DFT results

CuYSTe (P2_1/c) by PET-OMat-S (machine-learned potential) -> B0 60 GPa
MoSrSe3 (Pm-3m) by hybrid DFT (HSE06) -> B0 81 GPa
MoWTa6 (I4/mmm) by PET-OMAD-S (machine-learned potential) -> B0 195 GPa
FeNaCs2F6 (Fm-3m) by MACE-MPA-0 (machine-learned potential) -> B0 37 GPa
Cu3AsSe4 (Pc) by PET-MAD-S 1.6 (machine-learned potential) -> B0 43 GPa
LaCoAl6 (P4/mmm) by PET-OMat-S (machine-learned potential) -> B0 83 GPa
CrB-type YGe (Cmcm) by DFT-PBEsol -> B0 87 GPa
ZnSr2GeN (P2_1/m) by DFT (r2SCAN) -> B0 51 GPa
Cd6S5Se (P31m) by PET-OMat-S (machine-learned potential) -> B0 51 GPa
PbLa2SrO6 (R-3) by DFT-PBEsol -> B0 83 GPa
GaCo4Y4 (C2/m) by SevenNet-0 (machine-learned potential) -> B0 77 GPa
Al4CN2Se (I-42m) by DFT-PBEsol -> B0 143 GPa